compound  space group  functional  remark  ΔE$_{mix}$ vs. Pmmm YSc$_3$N$_4$ and Pmmm YAl$_3$N$_4$ [meV per atom]
orthorhombic AlSc$_2$YN$_4$  #25  DFT-LDA  doubtful: it includes the strain energy of another functional's geometry  65.08